Calculated properties

Li2 Nb1 O6 Ta1 [R-3], +3% shear strain between [11-20] and [1-100] by DFT (PBE) => calculated VBM–CBM gap 2.77 eV
CdZn2S2Se [I-4m2], -1% uniaxial strain along [100] by hybrid DFT (HSE06) => calculated E<sub>g</sub> (direct) 2.460 eV